DFT results

B2GP-PLYP-D3(BJ)//ωB97X-D3(BJ) gives the gas-phase dissociative ionization e⁻ + InBr3(NHMe2) → InBr2(NHMe2)⁺ + Br + 2 e⁻ (remark: not checked against measurements) a reaction threshold energy from thermochemistry at 0 K of 10.10 eV.
LC-ωPBE-D3(BJ)/SMD//B3LYP-D4 gives the aqueous cleavage of the Si-C bond of Si(OH)3-CH2SiH3 (a cluster model of SiC or SiCO) by HF (3 further explicit waters, etchant at 1 mol/L, an alternative to the lowest path found, direct path with no adduct) (remark: this method missed its lab check) a largest free energy barrier at 25 °C measured from the reactants or any preceding minimum of 172.2 kJ/mol.
r²SCAN gives an ordered alloy with Ga on 1 of 4 Al sites in AlN (aluminum nitride) [P6_3mc, #186] (wurtzite phase, neutral Al3GaN4 cell with P3m1 symmetry, Ga ordered in complete (0001) layers, under uniaxial tensile stress along [0001]) a strain energy at 1% tensile strain of 1.2 meV/atom, a strain energy at 2.5% tensile strain of 7.4 meV/atom, a strain energy at 5% tensile strain of 29.8 meV/atom, a strain energy at 7.5% tensile strain of 66.4 meV/atom, a strain energy at 10% tensile strain of 115.4 meV/atom and a strain energy at 12.5% tensile strain of 174.0 meV/atom.
ωB97X-D3(BJ) predicts that gaseous Co(MeCp)(CO)2 (name: dicarbonyl(methylcyclopentadienyl)cobalt) has a q_Hirshfeld(Co) of -0.01 e, a net charge on the methylcyclopentadienyl ligand from Hirshfeld population analysis of 0.06 e and a net charge on each carbonyl ligand from Hirshfeld population analysis of -0.03 e.
r2SCAN+rVV10 gives the etch step *RuF3 + *F → RuF4(g) (the Ru is an adatom, and takes F from the terrace) on Ru(0001) with 1.0 F/nm² on the terrace (periodic surface cell, 1.01 nm² in area) (remark: a structure isn't fully relaxed) a qTS(F) of the reacting atom (Bader) of -0.64 e.
B3LYP-D4/C-PCM predicts that the third transition state in the aqueous cleavage of the Si-O bond of SiF3-OSO2OH (a cluster model of SiO2 in sulfuric acid) by F⁻ (3 further explicit waters, etchant at 1 mol/L, associative path; at this point: 2 H transfers) has a distance between the central Si and the leaving O of 1.877 Å and an imaginary-mode frequency νi (magnitude) of 634 cm⁻¹.
ωB97M-V//ωB97X-D3(BJ) predicts that gaseous TiCl2(NH2)2 (name: diamidodichlorotitanium) (remark: not checked against measurements) has a vertical ionization energy of 9.96 eV, an adiabatic ionisation energy of 9.20 eV, a vertical electron affinity of 1.00 eV, an electron affinity (adiabatic) of 1.76 eV and a VDE (anion) of 2.23 eV.
r2SCAN on PBEsol geometries predicts that randomly placed interstitial O atoms in Mo3Al [Pm-3n, #223] (N_defects/N_sites = 6.2/100) has an electronic density of states at the Fermi energy, N(EF) of 0.47 states/(eV atom).
rev-vdW-DF2 predicts that the reaction Rh(CH2CHCH2)2(CH2CHCH)* → Rh(CH2CHCH2)2* + CH2CHCH* on Rh(111) (remark: the saddle has no imaginary mode on a rigid slab) has a transition-state Rh–C bond length for the bond being broken of 2.67 Å, a q_ads(TS), net Bader charge of -0.34 e and a zero-point energy contribution to the forward activation barrier of -0.03 eV.
RPBE//r2SCAN+rVV10 predicts that the reaction O-H* + O-HfCl3* → (O)2HfCl2* + HCl (later ligand exchange; following O-H* + HfCl4 → O-HfCl3* + HCl; the grafted Hf is bonded to two O and one OH of the surface) on hydroxylated m-ZrO2(-111), OH_br density = 4.5 nm⁻² (br = bridging) (slab model with a 1.33 nm² lateral cell) (remark: r2SCAN+rVV10 missed its lab check on barriers; the saddle may be that of another motion) has an activation barrier of 1.53 eV, a reverse barrier from the adsorbed products of 0.16 eV and an overall barrier height, largest energy difference between any state and a later, higher one, counting desorption of 1.65 eV.
DD-PBE0 on HSE06 geometries predicts that the Mg_Si-N_O complex in alpha-quartz silica (charge -1, spin 1, about C1 symmetry, nucleus: O with 1 Si at 1.56 Å and 1 Mg at 1.86 Å, 2.91 Å from the atom with the most spin) has a ¹⁷O hyperfine coupling (Axx + Ayy + Azz)/3 of -3.27 MHz, a ¹⁷O anisotropic HFCC A_aniso (A∥ = A_iso + 2A_aniso) of -1.25 MHz, an e²qQ/h for ¹⁷O of -2.58 MHz and a Voronoi spin population of the atom of 0.012 electrons.
DD-RSH-CAM predicts that a B_P center in ordered InAs0.25P0.75 [P-43m, #215] (alloy with ordered site occupancies) has a ZPL (h⁺ capture at q = -2) of 0.60 eV, a Franck–Condon relaxation energy on hole trapping by the -2 charge state of 0.23 eV, an average phonon energy ⟨ħω⟩ for hole trapping at a defect of charge -2 of 21 meV, a lower bound on the HR factor for hole capture at charge -2 of 11.1, a classical barrier for nonradiative hole capture in charge state -2 of 0.14 eV and a PL peak position for radiative hole capture by the -2 charge state of 0.36 eV.
LAK on r2SCAN geometries predicts that an O atom (bonded to 2 In, 1 Ga and 1 Zn; 2.86 Å from the defect) at an O vacancy (charge +2; the missing O was bonded to 3 In and 1 Zn; nearest metals In at 2.4 Å, In at 2.4 Å, In at 2.4 Å, Zn at 2.9 Å and In at 3.2 Å) in amorphous In-Ga-Zn oxide (In:Ga:Zn = 3:1:2) (remark: such values missed their lab check; a learned potential made the glass) has a C_Q (e²qQ/h) of ¹⁷O of -3.78 MHz.
r2SCAN+rVV10 gives a Cl atom (bonded to Cu of the surface) of the adsorbed product of the step HfCl4 → HfCl3* + Cl* on clean (111)-oriented Cu2O surface (surface concentration Γ = 0.81 nm⁻²) (remark: another termination may be more stable; the surface is metastable, as it has a lower form; the product may have lower forms) a r(Cl_ads–Cu_surf) of 2.07 Å and a z − z(top heavy atom of the adsorbate-free surface) of 1.3 Å.
DD-PBE0 predicts that self-trapped holes (a peroxide at charge +2) in amorphous In-Ga-Zn oxide (In:Ga:Zn = 2:1:2) (on atoms within a few Å of an O site at the top of the valence band, originally bonded to Ga at 1.90 Å, Zn at 1.94 Å, Zn at 2.04 Å, In at 2.11 Å, Fermi level at the conduction band minimum, against the perfect film) (remark: a learned potential made the glass; not checked against measurements, and a related check on crystals missed; one site in one model; includes a lasting rearrangement of the glass) has a formation energy at charge +2 of 3.97 eV.
harmonic transition-state theory on r2SCAN+rVV10//rev-vdW-DF2 gives the elementary step Mo(N(CH3)2)2* → Mo(N(CH3)2)* + N(CH3)2* on molybdenum (111) (remark: the same calculation in rev-vdW-DF2 missed its lab check on barriers) a log₁₀ of the forward rate constant kf (s⁻¹) at 200 °C of 8.2, a log₁₀ of the forward rate constant kf (s⁻¹) at 300 °C of 9.1, a log₁₀ of the forward rate constant kf (s⁻¹) at 400 °C of 9.8 and a log10 of the reverse rate constant in s⁻¹ at 300 °C, per site at unit coverages of 8.5.
ωB97X-D3(BJ) gives the gas-phase reaction Hf(N(CH3)2)3Cp + Si(NH2)4 → Hf(NHSi(NH2)3)(N(CH3)2)2Cp + HN(CH3)2 (second reactant: a molecular model of an amino group; surface modeled: silicon nitride) (remark: another of the model's groups binds in the highest saddle, which may lie too low) a Δ‡S at 298 K and 1 bar (singlet PES, referenced to separated reactants) of -229.3 J/(mol K) and a ZPE contribution to ΔH‡ relative to the separated reactants on the singlet surface of 2.0 kJ/mol.
a collision-limit estimate on r2SCAN-D4//PBE0-D3(BJ) gives the gas-phase reaction Ni(CO)3(PMe3) → Ni(CO)2(PMe3) + CO (remark: not checked against measurements) a log10 of the upper-bound first-order rate constant (s⁻¹) in the high-pressure limit at 200 °C of 1.6, a log10 of the upper-bound first-order rate constant (s⁻¹) in the high-pressure limit at 300 °C of 4.6 and a log10 of the upper-bound first-order rate constant (s⁻¹) in the high-pressure limit at 400 °C of 6.7.
r2SCAN ΔSCF gives an In atom (with a share of the trapped electrons; neighbours O at 2.06, 2.08 and 2.15 Å; nearest metal In at 2.77 Å; 2.06 Å from the defect) at an O vacancy holding one H (charge -1; as H on metal; the missing O was bonded to 2 In and 1 Zn; nearest metals In at 2.1 Å, In at 2.1 Å, Zn at 2.2 Å, Zn at 2.7 Å and Zn at 3.6 Å) in a-InGaZnO4 at a low density of 4.75 g/cm³ (remark: not checked against measurements; a learned potential made the glass; metals trap two of the electrons, and in HSE06 such forms are almost never as stable as charge +1; without the cell's charged background, about 0.2 eV higher per unit of positive charge) a XPS chemical shift ΔEb of the In 3d level relative to its mean in the defect-free film of -0.08 eV.
LDA gives Hf0.5Zr0.5O2 with the monoclinic P21/c crystal structure (polar-phase (011) in-plane lattice, ε∥ = -1%, this phase in its lowest-energy epitaxial orientation, single quasirandom Hf16Zr16O64 supercell) (remark: not checked against measurements) a mean static dielectric constant at fixed strain of 21.2, a static permittivity normal to the film (at fixed strain, with its long axis at about 45° to the film's normal, its twofold axis in the film's plane and the normal within its acute angle) of 18.7, a mean electronic dielectric constant of 5.13, a lowest eigenvalue of the clamped static dielectric tensor of 16.2, an intermediate principal static dielectric constant at constant strain of 22.0 and a maximum principal value of the clamped static dielectric tensor (constant strain) of 25.6.
PBE0-D3(BJ) on r2SCAN+rVV10 geometries gives one Ar atom in hydrogenated amorphous silicon, with 10% H (modelled as H12Si108) (at one cell's bottleneck, in a ring of 12 Si atoms, centred 1.52 Å from the nearest atom of the undisturbed glass, closest contact Ar to H 2.39 Å) (remark: not checked against measurements; a learned potential made the glass; bonds of the glass change) a bottleneck energy of the easiest permeation path through the glass, relative to the permeant in vacuum of 4.59 eV and a diffusion activation energy ED (maximum along the most favourable pathway through the glass, measured from the most stable site) of 4.73 eV.
ωB97M-V//ωB97X-D3(BJ) gives the gas-phase dissociation SnCl4(NMe3)⁻ → SnCl3(NMe3) + Cl⁻ (remark: not checked against measurements) a dissociation energy D_0 of 1.88 eV.
r²SCAN gives an O atom (bonded to 4 In; 2.77 Å from the defect) at interstitial H (charge -1; as H on metal; nearest metals In at 1.8 Å, In at 2.1 Å, In at 2.8 Å, In at 2.8 Å and In at 2.8 Å) in amorphous oxide with a metal composition of In:Ga:Zn = 10:1:1 (remark: such values missed their lab check; a learned potential made the glass; usually not the lowest form at this charge) a C_Q (e²qQ/h) of ¹⁷O of -1.53 MHz and an electric-field-gradient (EFG) asymmetry η of 0.58.
rev-vdW-DF2 gives CN(ads) on IrAl(110), mixed Al–Ir termination (slab area 1.02 × 10⁻¹⁴ cm² per cell) a surface work function at 3.9 adsorbates/nm² of 6.17 eV, an adsorbate Bader charge, averaged over the adlayer, at 3.9 adsorbates/nm² of -0.82 e, a surface work function at 5.9 adsorbates/nm² of 6.80 eV, an adsorbate Bader charge, averaged over the adlayer, at 5.9 adsorbates/nm² of -0.77 e, a surface work function at 6.8 adsorbates/nm² of 6.84 eV and an adsorbate Bader charge, averaged over the adlayer, at 6.8 adsorbates/nm² of -0.78 e.